amorphous Al2O3 surface with F at an areal density of 7.2 atoms/nm², surface Al atom (bonded to 2 F and 3 O; 1.5 Å below the surface's top heavy atom) by r²SCAN ΔSCF on r²SCAN+rVV10 geometries (remark: its lab check passed, but had no case like this; one small patch, and a learned potential made the glass; the surface is metastable, as it has a lower form) => Al 2p3/2 core-level shift with respect to the substrate line -0.10 eV, Al 2p3/2 core-level shift excluding final-state screening, relative to the same line of the substrate -0.58 eV, core-hole screening contribution to the Al 2p3/2 BE shift relative to the substrate signal 0.48 eV
NiAl(110) (clean surface), surface Al atom (bonded to 6 Ni and 4 Al, and to O of the adsorbate; 0.1 Å above the adsorbate-free surface's top heavy atom; one of 2 alike) beside intact adsorbed W(CO)6, adsorbed at an areal density of 1.08/nm² by r²SCAN ΔSCF on r²SCAN+rVV10 geometries (remark: its lab check passed, but had no case like this; at best metastable, as a reacted form is lower) => Al 2p3/2 core-level shift with respect to the substrate line 0.58 eV, Al 2p3/2 core-level shift excluding final-state screening, relative to the same line of the substrate 0.61 eV, core-hole screening contribution to the Al 2p3/2 BE shift relative to the substrate signal -0.03 eV
RuAl(110) (clean surface), surface Al atom (bonded to 6 Ru and 2 Al, and to N and Ta of the adsorbate; 0.2 Å above the adsorbate-free surface's top heavy atom) beside reacted Ta(NMe2)5 (split into C8H24N4Ta (on Al and Ru), C2H5N (on Al and Ru) and H (on Ru)), adsorbed at an areal density of 1.00/nm² by r²SCAN ΔSCF on r²SCAN+rVV10 geometries (remark: its lab check passed, but had no case like this; other products may be lower) => Al 2p3/2 core-level shift with respect to the substrate line 0.93 eV, Al 2p3/2 core-level shift excluding final-state screening, relative to the same line of the substrate 0.92 eV, core-hole screening contribution to the Al 2p3/2 BE shift relative to the substrate signal 0.01 eV
AlN(10-10) (clean surface), Al atom (bonded to 3 C, and to N of the surface) of intact adsorbed AlMe3, adsorbed at an areal density of 1.08/nm² by r²SCAN ΔSCF on r²SCAN+rVV10 geometries (remark: its lab check passed, but had no case like this; at best metastable, as a reacted form is lower) => Al 2p3/2 core-level shift with respect to the substrate line 0.27 eV, Al 2p3/2 core-level shift excluding final-state screening, relative to the same line of the substrate -0.11 eV, core-hole screening contribution to the Al 2p3/2 BE shift relative to the substrate signal 0.38 eV